Simulation summary

At the optB88-vdW level, a sheet of SnPtSe4 (P2/m) (2 layers) shows an electron affinity of 5.05 eV.
At the r2SCAN+rVV10 level, a 2D sheet of ordered GaSe0.5S0.5 (P-3m1) (4-layer slab) shows an electron affinity of 3.78 eV.
At the PBEsol level, the (010) surface of SiSn (Cm) (6.3 Å film, hydrogen-capped) shows an electron affinity of 3.48 eV.
According to rev-vdW-DF2, a 2D sheet of H2NiO2 (P-3m1) (2-layer slab) has an electron affinity of 1.76 eV.
According to PBE, the wurtzite Si0.5Ge0.5(11-20) surface (P63mc) (H-terminated 5.9 Å slab) has an electron affinity of 2.93 eV.
At the r2SCAN level, the (11-20) surface of geikielite (MgTiO3) (R-3) (5.1 Å film) shows an electron affinity of 3.56 eV.
According to LDA, the In2Ga3P2As3(010) surface (Imm2) (4.1 Å slab) has an electron affinity of 3.99 eV.
According to BLYP, the (010) surface of Bi3SbS2Te4 (Cm) (8.4 Å film) has an electron affinity of 3.85 eV.
At the PBE+D3(BJ) level, the ordered Al0.5Ga0.5As(11-20) surface (P3m1) (16.0 Å slab) shows an electron affinity of 3.84 eV.
At the PBEsol+D3(BJ) level, a 2D sheet of Sb2SeSTe (P2/m) (3-layer slab) shows an electron affinity of 4.83 eV.
At the r2SCAN level, a (100) slab of SiO2 (approximately 13 Å thick) shows an electron affinity of 3.66 eV.
According to HSE06@PBE, the ferroelectric orthorhombic ZrO2(100) surface (13.1 Å slab) (remark: doubtful: the cells may differ in a second way, such as a distortion that only some of them made, so their differences needn't come from the stated change) has an electron affinity of 3.00 eV. In the lab, ZrO2 (phase not stated) shows an electron affinity of 2.4 eV.